1. V$_{2}$Co$_{5}$GaB$_{2}$ [P4/mbm]: r²SCAN formation energy -0.3 eV/atom
2. AuIrS2 [P2/c]: r²SCAN formation energy -0.4 eV/atom
3. Sc$_{6}$ZrS$_{8}$ [Fm-3m]: r²SCAN formation energy -2.1 eV/atom
4. Ra2BrCl3 [P-4m2]: r2SCAN+rVV10 formation energy -2.8 eV/atom
5. YbCrF$_{6}$ [R-3]: r2SCAN+U formation energy -3.6 eV/atom
6. CuZn$_{4}$ [I4/m]: r²SCAN formation energy 0.0 eV/atom
7. Y$_{4}$Mg$_{5}$Ag [C2/m]: r²SCAN formation energy -0.1 eV/atom
8. Ba$_{2}$AgAuBi$_{2}$ [P-6m2]: r2SCAN+rVV10 formation energy -0.9 eV/atom
9. AlSbSe$_{3}$ [Cmc2$_{1}$]: r2SCAN+rVV10 formation energy -0.6 eV/atom
10. Pd$_{14}$SnSb [P4/mmm]: r²SCAN formation energy -0.2 eV/atom
11. YCoAl [P-62m]: r²SCAN formation energy -0.3 eV/atom
12. FeAl$_{2}$ [Fd-3m]: r²SCAN formation energy -0.2 eV/atom [expt.: FeAl2 (P-1): formation enthalpy -18.9 kcal/mol (298 K)]
13. CuIrS$_{4}$ [P2$_{1}$/c]: r²SCAN formation energy -0.3 eV/atom
14. Y$_{2}$MgS$_{3}$ [P-3m1]: r²SCAN formation energy -2.0 eV/atom
15. BaCa$_{2}$La [R3m]: r²SCAN formation energy 0.1 eV/atom
16. YNi$_{2}$Cu$_{10}$ [Fmmm]: r²SCAN formation energy -0.1 eV/atom
17. NaNpTaO$_{6}$ [P-31c]: r2SCAN+U formation energy -2.9 eV/atom
18. Mg$_{2}$Cu$_{5}$Zn [P4/mmm]: r²SCAN formation energy -0.1 eV/atom
19. Sr$_{6}$BiSe$_{4}$ [Cmcm]: r2SCAN+rVV10 formation energy -2.0 eV/atom
20. Sc$_{4}$Ag$_{2}$ZnGa [R-3m]: r²SCAN formation energy -0.4 eV/atom
21. Ca$_{2}$Rh$_{3}$Si [R-3m]: r²SCAN formation energy -0.7 eV/atom
22. Ca$_{2}$RhGa [R3m]: r2SCAN+rVV10 formation energy -0.5 eV/atom
23. C$_{3}$H$_{5}$NO$_{2}$SZn [P2$_{1}$2$_{1}$2$_{1}$]: r2SCAN+rVV10 formation energy -0.5 eV/atom
24. V2Fe4GeSi [P4/mmm]: r²SCAN formation energy -0.2 eV/atom
25. LiTl$_{3}$Pu$_{2}$S$_{6}$ [C2/m]: r2SCAN+rVV10 formation energy -1.3 eV/atom
26. TiCu$_{3}$Ga [Cmcm]: r²SCAN formation energy -0.2 eV/atom
27. KBaNpS$_{4}$ [I4mm]: r2SCAN+rVV10 formation energy -1.8 eV/atom
28. TlIn$_{2}$NpCl$_{6}$ [C2/m]: r2SCAN+U formation energy -1.6 eV/atom
29. Tl$_{4}$SeS [C2/m]: r2SCAN+rVV10 formation energy -0.4 eV/atom
30. Ba$_{2}$Pd$_{6}$AlP [R-3m]: r²SCAN formation energy -0.8 eV/atom
31. SrZn$_{2}$Ge$_{2}$ [P4/nmm]: r²SCAN formation energy -0.4 eV/atom
32. MoPt$_{12}$Ga$_{3}$ [P4/mmm]: r²SCAN formation energy -0.4 eV/atom